Bi1 Ni1 (Cmcm), Fe at the Ni position, 1 in 12 / r²SCAN+rVV10 / electronic density of states near the Fermi level (within about 0.4 eV) 0.643 states/eV per atom / spin polarization around the Fermi energy -9.86 % / net magnetic moment of the simulation cell (spin only) 3.12 μB / maximum spin magnetic moment on a single atom 2.915 μB
Co1 Ni2 Pd3 Ti6 (Cmmm) / DFT-PBEsol / formation enthalpy -0.46 eV atom⁻¹